Calculated properties

* NiMnF4 in Cmmm, #65, under uniaxial strain of -2.4% in the [100] direction: PW91+U net magnetic moment 0.50 μB/atom
* tetragonal ZrO2: rSCAN (remark: doubtful: it includes the strain energy of another functional's geometry) formation energy -3.79 eV/atom; vs experiment: ZrO2 (baddeleyite, P21/c): formation enthalpy = -1100.6 kJ/mol (298 K)
* Al2B4N5P in P3m1, #156: LDA density of states within about 0.4 eV of the Fermi level 0.197 states/eV per atom
* Co2RhRu in Cmmm, #65: GGA-PBEsol density of states within about 0.2 eV of the Fermi level 1.363 states/eV per atom, mean Fermi velocity 3.551 10⁵ m/s, spin polarisation near the Fermi level 0.45 %, largest spin moment on one atom 0.865 μB
* NbBiLi2O6 in R3, #146, uniaxially strained by +1.5% along [0001], zero transverse strain: GGA-PBEsol energy relative to the unstrained cell 1.387 meV/atom, uniaxial stress, positive in tension 3.271 GPa
* SnGe4STe4 in R3m, #160, +2.4% biaxial strain in (0001), no Poisson relaxation: rev-vdW-DF2 energy relative to the unstrained cell 9.911 meV/atom, mean in-plane stress, positive in tension 2.400 GPa
* NbTaP2 in Pmm2, #25: PET-OMAD-S (machine-learned potential) volume 15.5 Å³/atom
* W3S5Se in Cm, +3% biaxial strain in the (001) plane: r2SCAN+D3(BJ)-ATM (remark: without LO-TO splitting) highest zone-center phonon frequency 417 cm-1